Calculations on Al1 Ga2 N1 P2 [I-4m2] ((001) in-plane biaxial strain of -1.2%) with PBEsol yield an energy relative to the unstrained cell of 2.658 meV/atom and a mean in-plane stress, positive in tension of -1.965 GPa.
Measurements on unstrained CeO2 (fluorite, Fm-3m) find an electronic permittivity of 5.31 and a refractive index of 2.2 (infrared). Calculations on ceria (CeO2) [Fm-3m] (strained +4.5% in shear between [001] and [110]) with r2SCAN+D3(BJ) yield a lowest optical phonon at the zone centre (negative if imaginary) of 264.5 cm⁻¹, a mean electronic relative permittivity of 6.873 and a long-wavelength refractive index (mean over directions) of 2.622.